formula, space group, case, method, remark, result
InGaZnO₄, No. 10, "complex formed by a N dopant on an O site and an Al dopant on a Ga site, Ga and Zn ordered in rows, charge +2, spin 1/2, on the O site with 2 Ga and 2 Zn at a mean 1.99 Å, about Cs symmetry, nucleus: Al with 4 O at 1.76 to 2.04 Å and 1 N at 1.85 Å, part of the defect, 1.85 Å from the atom with the most spin", PBEsol on HSE06 geometries, the isotropic part lacks core polarization, isotropic component of the aluminum-27 hyperfine interaction -12.9 MHz; b(²⁷Al) = (A∥ − A_iso)/2 0.82 MHz
zinc blende AlN doped with 16.7% La on the cation sites, -, "σ = 0, single SQS configuration, Al₄₀La₈N₄₈", r2SCAN+rVV10, not checked against measurements, total energy difference with respect to the wurtzite phase 143.6 meV per formula unit
rutile TiO2 with 3 Hf for Ti in 8 formula units, -, "one quasi-random cell, stress-free, space group Imm2, the ideal rutile cell's axes a ≤ b", DFT-PBEsol, "not checked against measurements; the cell is polar, so this may be a frozen ferroelectric's response; undoped rutile TiO2 comes out much too soft; includes local shifts around the defects", ionic contribution to the polarization based on formal charges 15.2 μC cm⁻²
zinc-blende GaP, F-43m, "Al on Ga's site, neutral, 1e20 defects/cm³", r2SCAN + T-matrix and Boltzmann transport, this method missed its lab check, average phonon-defect scattering rate at 0.5 THz 0.0034 ns⁻¹; average phonon-defect scattering rate at 1 THz 0.058 ns⁻¹; average phonon-defect scattering rate at 1.5 THz 0.32 ns⁻¹; average phonon-defect scattering rate at 2 THz 1.2 ns⁻¹; average phonon-defect scattering rate at 3 THz 13 ns⁻¹